Calculated properties

We ran HSE06 on Ba3CaIrO6 in #167 and found that its optical permittivity ε_opt is 4.36, its RI is 2.09, its double refraction is 0.045, its sub-bandgap reflectance is 0.124 and its electronic polarizability is 22.5 Å³ per formula unit.
We ran r2SCAN on spinel magnesium thiochromite and found that its first moment of the normalized magnesium partial phonon density of states is 265 1/cm, its first moment of the normalized chromium partial phonon density of states is 236 1/cm and its first moment of the normalized sulfur partial phonon density of states is 266 1/cm.
When ordered AlSb0.75As0.25 in #215 is calculated with r²SCAN+rVV10 and r²SCAN (remark: signs depend on the cell's orientation), the e14 component of the piezoelectric stress tensor is 0.09 C m⁻².
We ran r²SCAN+rVV10 on AgAlSiSe4 in #82 (600 K) and found that its upper cut-off frequency enclosing 50% of the integrated spectral thermal conductivity κ(ω) for 100 nm grains is 35 1/cm and its upper cut-off frequency enclosing 90% of the integrated spectral thermal conductivity κ(ω) for 100 nm grains is 120 1/cm.
We ran r²SCAN + spin-orbit coupling on Sr3ZnSb2O9 in #164 and found that its intrinsic σ/τ along the a axis at 900 K is 0.0013 ×10¹⁸ per Ω m s and its intrinsic c-axis conductivity normalised by the relaxation time τ at 900 K is 0.0011 ×10¹⁸ per Ω m s.
When CoSc2O4 in #227 (300 K) is calculated with r²SCAN+U, the force from third-order IFCs as % of that from second-order IFCs at classical thermal displacements is 16, the four-phonon percentage of the total scattering rate of heat-carrying phonons is 4 and the coherence contribution to lattice thermal conductivity in percent is 3.
We ran r2SCAN on SrScO(BO3) in #62 and found that its electron polaron coupling constant α is 5.24, its binding energy of the electron polaron is 391 meV, its hole Fröhlich coupling constant is 5.15, its binding energy of the hole polaron is 371 meV and its effective LO phonon energy ħω_LO is 68 meV.
When Al2TiBr8 in Pnnm is calculated with r²SCAN+U+rVV10, the atomic volume is 31 Å3/atom.